According to r²SCAN+rVV10, MeOH adsorbed on α-quartz SiO2(10-10) with 7.6 vicinal silanols per nm² (coverage 0.76 per nm², intact) has a shortest hydrogen bond (O-H···O, from the surface's H to the acceptor) of 1.51 Å, a largest change in O-H bond length on adsorption of 0.017 Å, a largest change in C-O bond length on adsorption of 0.010 Å and a largest change in C-H bond length on adsorption of -0.003 Å. At the r²SCAN+rVV10 level, MeOH adsorbed on GaAs(100)-(2×2), ending in As-S pairs (coverage 0.78 per nm², intact) shows a shortest hydrogen bond (O-H···S, from the adsorbate's H to the acceptor) of 2.42 Å, a largest change in C-O bond length on adsorption of 0.011 Å, a largest change in O-H bond length on adsorption of 0.007 Å and a largest change in C-H bond length on adsorption of -0.006 Å. According to r²SCAN+rVV10, SiMe3(NHSiMe3) adsorbed on Ge(100)-(2×1), with one OH and one H on each dimer, and every OH on the same side of the row (coverage 0.78 per nm², intact) has a shortest hydrogen bond (O-H···N, from the surface's H to the acceptor) of 1.86 Å, a largest change in Si-N bond length on adsorption of 0.021 Å and a largest change in N-H bond length on adsorption of 0.012 Å.